{"formula": "Na2Ni(CN)4·3H2O", "sg": "No. 2", "xc": "r²SCAN + SOC", "r²SCAN energy gap with spin-orbit interaction [eV]": 2.29}
{"formula": "PbS3Zr", "sg": "No. 62", "xc": "r²SCAN", "electron effective mass me* along the b direction [mₑ]": 0.34, "electron effective mass me* along the a direction [mₑ]": 4.9, "me* along c [mₑ]": 5.5}